First-principles data

## hydrogen interstitial defect in a-In-Sn-O, In/Sn = 5/1, structure 6, 155 atoms per cell
r2SCAN meta-GGA results
remark: a learned potential made the glass; not checked against measurements; the RPA puts such levels lower in energy; the trap may ionise in a larger cell
CTL (+1/-1) depth from the CBM, most stable site at each charge: -1.38 eV